Relaxed structures from a DFT study of the reaction WO2F2* → WO2F* + F* on Si-terminated tetragonal WSi2(112) precovered with 4.8 O per nm²

They can include metastable forms and reference structures, such as a clean host or a free molecule. Learned potentials proposed many of the starting structures, and made any amorphous part.

A slab (O6Si60W24), relaxed in rev-vdW-DF2 with the first 48 atoms held:
90
Lattice="12.8777 0 0 -3.2607 9.6582 0 0 0 25" pbc="T T F"
Si 3.079 3.092 6
Si 9.518 3.092 6
Si -0.154 6.311 6
Si 6.285 6.311 6
Si 3.051 9.531 6
Si 9.49 9.531 6
Si 5.51 2.3 6.67
Si 11.949 2.3 6.67
Si 2.276 5.519 6.67
Si 8.715 5.519 6.67
Si -0.957 8.739 6.67
Si 5.482 8.739 6.67
W 1.479 1.485 7.322
W 7.918 1.485 7.322
W 4.685 4.705 7.322
W 11.124 4.705 7.322
W 1.451 7.924 7.322
W 7.89 7.924 7.322
Si 3.887 0.671 7.973
Si 10.326 0.671 7.973
Si 0.654 3.89 7.973
Si 7.093 3.89 7.973
Si 3.86 7.109 7.973
Si 10.299 7.109 7.973
Si 3.085 3.098 8.643
Si 9.524 3.098 8.643
Si -0.148 6.317 8.643
Si 6.29 6.317 8.643
Si 3.057 9.537 8.643
Si 9.496 9.537 8.643
W 5.493 2.283 9.294
W 11.932 2.283 9.294
W 2.26 5.503 9.294
W 8.699 5.503 9.294
W -0.973 8.722 9.294
W 5.465 8.722 9.294
Si 1.462 1.468 9.946
Si 7.901 1.468 9.946
Si 4.668 4.688 9.946
Si 11.107 4.688 9.946
Si 1.435 7.907 9.946
Si 7.874 7.907 9.946
Si 3.893 0.676 10.616
Si 10.332 0.676 10.616
Si 0.66 3.896 10.616
Si 7.099 3.896 10.616
Si 3.866 7.115 10.616
Si 10.304 7.115 10.616
W 3.085 3.087 11.309
W 9.514 3.081 11.328
W -0.156 6.33 11.305
W 6.297 6.292 11.301
W 3.034 9.53 11.279
W 9.486 9.542 11.305
Si 5.474 2.288 11.892
Si 2.255 5.523 11.896
Si 8.696 5.488 11.857
Si 5.463 8.693 11.883
Si -1.001 8.718 11.958
Si 11.904 2.254 12.083
Si 4.72 4.671 12.527
Si 11.11 4.721 12.537
Si 1.444 1.496 12.558
Si 1.467 7.94 12.588
Si 7.933 7.922 12.59
Si 7.886 1.401 12.68
W 10.279 0.592 13.165
W 3.861 0.703 13.213
W 0.68 4.002 13.193
W 3.882 7.112 13.169
W 10.285 7.085 13.157
W 7.173 3.931 13.268
Si 2.959 9.358 13.935
Si 2.788 2.826 14.095
Si 9.501 2.764 14.117
Si 5.978 6.02 14.1
Si -0.415 6.163 14.05
Si 5.888 2.023 14.33
Si 8.766 5.54 14.297
Si 12.406 0.195 14.396
Si 2.605 5.336 14.402
Si 5.773 8.514 14.423
Si -0.764 8.739 14.536
Si -0.694 2.84 14.812
O -2.513 8.689 14.785
O 3.397 4.022 15.159
O 6.53 7.195 15.223
O -0.05 7.367 15.224
O 10.649 3.331 15.274
O -0.178 1.41 15.521
